| formula | space group | functional | result |
|---|---|---|---|
| monoclinic Sr$_{2}$MnO$_{6}$H$_{6}$ | No. 14 | r2SCAN+U | rms displacement at 298 K (Sr, a) 0.102 Å; rms displacement at 298 K (Sr, b) 0.092 Å; rms displacement at 298 K (Sr, c) 0.105 Å; rms displacement at 298 K (Mn, a) 0.101 Å; rms displacement at 298 K (Mn, b) 0.094 Å; rms displacement at 298 K (Mn, c) 0.096 Å |
| trigonal VCaSrF$_{6}$ | No. 163 | r2SCAN+U | rms displacement at 298 K (Sr, c) 0.091 Å; rms displacement at 298 K (Sr, perpendicular to c) 0.107 Å; rms displacement at 298 K (Ca, c) 0.134 Å; rms displacement at 298 K (Ca, perpendicular to c) 0.096 Å; rms displacement at 298 K (V, c) 0.111 Å; rms displacement at 298 K (V, perpendicular to c) 0.088 Å |
| trigonal AgAsTeO$_{6}$ | No. 163 | r2SCAN | rms displacement at 298 K (Ag, c) 0.102 Å; rms displacement at 298 K (Ag, perpendicular to c) 0.134 Å; rms displacement at 298 K (As, c) 0.095 Å; rms displacement at 298 K (As, perpendicular to c) 0.068 Å; rms displacement at 298 K (Te, c) 0.096 Å; rms displacement at 298 K (Te, perpendicular to c) 0.066 Å |
| monoclinic GaAuSe$_{2}$ | No. 9 | r2SCAN+rVV10 | rms displacement at 298 K (Au, a) 0.133 Å; rms displacement at 298 K (Au, b) 0.129 Å; rms displacement at 298 K (Au, c) 0.172 Å; rms displacement at 298 K (Ga, a) 0.106 Å; rms displacement at 298 K (Ga, b) 0.115 Å; rms displacement at 298 K (Ga, c) 0.116 Å |
| NiP2O6 | C2/c | r2SCAN+U | rms displacement at 298 K (Ni, a) 0.067 Å; rms displacement at 298 K (Ni, b) 0.072 Å; rms displacement at 298 K (Ni, c) 0.071 Å; rms displacement at 298 K (P, a) 0.064 Å; rms displacement at 298 K (P, b) 0.071 Å; rms displacement at 298 K (P, c) 0.060 Å |
| monoclinic NbLi$_{2}$O$_{3}$ | No. 12 | r2SCAN | rms displacement at 298 K (O, a) 0.079 Å; rms displacement at 298 K (O, b) 0.077 Å; rms displacement at 298 K (O, c) 0.079 Å |
| Y(SeO4)F | C2/m | r2SCAN | rms displacement at 298 K (Y, a) 0.078 Å; rms displacement at 298 K (Y, b) 0.094 Å; rms displacement at 298 K (Y, c) 0.080 Å; rms displacement at 298 K (Se, a) 0.076 Å; rms displacement at 298 K (Se, b) 0.100 Å; rms displacement at 298 K (Se, c) 0.069 Å |
| rhombohedral MgCa$_{4}$Se$_{5}$ | No. 166 | r2SCAN+rVV10 | rms displacement at 298 K (Ca, c) 0.094 Å; rms displacement at 298 K (Ca, perpendicular to c) 0.092 Å; rms displacement at 298 K (Mg, c) 0.109 Å; rms displacement at 298 K (Mg, perpendicular to c) 0.115 Å; rms displacement at 298 K (Se, c) 0.088 Å; rms displacement at 298 K (Se, perpendicular to c) 0.089 Å |
| MgMn2V2O8 | Amm2 | r2SCAN+U | rms displacement at 298 K (Mg, a) 0.084 Å; rms displacement at 298 K (Mg, b) 0.143 Å; rms displacement at 298 K (Mg, c) 0.083 Å; rms displacement at 298 K (Mn, a) 0.082 Å; rms displacement at 298 K (Mn, b) 0.093 Å; rms displacement at 298 K (Mn, c) 0.085 Å |
| FeGaRuO6 | P-31c | r2SCAN+U | rms displacement at 298 K (O, c) 0.074 Å; rms displacement at 298 K (O, perpendicular to c) 0.071 Å |
| Mn2VS6 | C2/m | r2SCAN+rVV10 | rms displacement at 298 K (Mn, a) 0.097 Å; rms displacement at 298 K (Mn, b) 0.074 Å; rms displacement at 298 K (Mn, c) 0.092 Å; rms displacement at 298 K (V, a) 0.112 Å; rms displacement at 298 K (V, b) 0.099 Å; rms displacement at 298 K (V, c) 0.131 Å |
| orthorhombic SnScCuS$_{4}$ | No. 74 | r2SCAN | rms displacement at 298 K (Cu, a) 0.130 Å; rms displacement at 298 K (Cu, b) 0.104 Å; rms displacement at 298 K (Cu, c) 0.113 Å; rms displacement at 298 K (Sc, a) 0.090 Å; rms displacement at 298 K (Sc, b) 0.098 Å; rms displacement at 298 K (Sc, c) 0.100 Å |
| monoclinic Cs$_{2}$GeS$_{4}$ | No. 12 | r2SCAN+rVV10 | rms displacement at 298 K (Cs, a) 0.156 Å; rms displacement at 298 K (Cs, b) 0.167 Å; rms displacement at 298 K (Cs, c) 0.150 Å; rms displacement at 298 K (Ge, a) 0.122 Å; rms displacement at 298 K (Ge, b) 0.138 Å; rms displacement at 298 K (Ge, c) 0.125 Å |
| orthorhombic AlBa$_{3}$P$_{3}$ | No. 64 | r2SCAN+rVV10 | rms displacement at 298 K (Ba, a) 0.115 Å; rms displacement at 298 K (Ba, b) 0.116 Å; rms displacement at 298 K (Ba, c) 0.109 Å; rms displacement at 298 K (Al, a) 0.099 Å; rms displacement at 298 K (Al, b) 0.098 Å; rms displacement at 298 K (Al, c) 0.101 Å |
| Ba5SeS4 | Immm | r2SCAN+rVV10 | rms displacement at 298 K (Ba, a) 0.098 Å; rms displacement at 298 K (Ba, b) 0.100 Å; rms displacement at 298 K (Ba, c) 0.099 Å; rms displacement at 298 K (Se, a) 0.104 Å; rms displacement at 298 K (Se, b) 0.099 Å; rms displacement at 298 K (Se, c) 0.103 Å |
| orthorhombic TlMoO$_{6}$P | No. 70 | r2SCAN | rms displacement at 298 K (P, a) 0.081 Å; rms displacement at 298 K (P, b) 0.090 Å; rms displacement at 298 K (P, c) 0.078 Å; rms displacement at 298 K (O, a) 0.131 Å; rms displacement at 298 K (O, b) 0.127 Å; rms displacement at 298 K (O, c) 0.121 Å |
| hexagonal LaSiO$_{3}$F | No. 190 | r2SCAN | rms displacement at 298 K (La, c) 0.084 Å; rms displacement at 298 K (La, perpendicular to c) 0.074 Å; rms displacement at 298 K (Si, c) 0.064 Å; rms displacement at 298 K (Si, perpendicular to c) 0.070 Å; rms displacement at 298 K (O, c) 0.094 Å; rms displacement at 298 K (O, perpendicular to c) 0.095 Å |
| Pt2Al3 | P-3m1 | r2SCAN | rms displacement at 298 K (Pt, c) 0.060 Å; rms displacement at 298 K (Pt, perpendicular to c) 0.064 Å; rms displacement at 298 K (Al, c) 0.079 Å; rms displacement at 298 K (Al, perpendicular to c) 0.075 Å |
| rhombohedral RuBa$_{3}$NaO$_{6}$ | No. 167 | r2SCAN | rms displacement at 298 K (O, c) 0.086 Å; rms displacement at 298 K (O, perpendicular to c) 0.090 Å |
| triclinic barium hexatitanate | No. 2 | r2SCAN | rms displacement at 298 K (O, a) 0.076 Å; rms displacement at 298 K (O, b) 0.076 Å; rms displacement at 298 K (O, c) 0.078 Å |
| Ca2InNbO6 | P21/c | r2SCAN | rms displacement at 298 K (Nb, a) 0.059 Å; rms displacement at 298 K (Nb, b) 0.057 Å; rms displacement at 298 K (Nb, c) 0.058 Å; rms displacement at 298 K (O, a) 0.083 Å; rms displacement at 298 K (O, b) 0.083 Å; rms displacement at 298 K (O, c) 0.086 Å |
| tetragonal SnGa$_{4}$Sb$_{2}$Se | No. 121 | r2SCAN+rVV10 | rms displacement at 298 K (Se, c) 0.097 Å; rms displacement at 298 K (Se, perpendicular to c) 0.100 Å |
| monoclinic RuLuCa$_{2}$O$_{6}$ | No. 14 | r2SCAN | rms displacement at 298 K (Ru, a) 0.053 Å; rms displacement at 298 K (Ru, b) 0.051 Å; rms displacement at 298 K (Ru, c) 0.053 Å; rms displacement at 298 K (O, a) 0.082 Å; rms displacement at 298 K (O, b) 0.081 Å; rms displacement at 298 K (O, c) 0.084 Å |
| Ba6Ca2RuIr3O18 | Cm | r2SCAN | rms displacement at 298 K (O, a) 0.108 Å; rms displacement at 298 K (O, b) 0.109 Å; rms displacement at 298 K (O, c) 0.108 Å |